First-principles data

Within WC, Au₂Rb₃Cs₃Br₄ (space group C2/m) (remark: doubtful: it includes the strain energy of another functional's geometry) is found to have a ΔE_f of -1.3 eV/atom.